Computed values

Within DFT (PBEsol), Nb<sub>2</sub>AlC (R3m) is found to have a mean atomic volume of 14.3 Å³ per atom.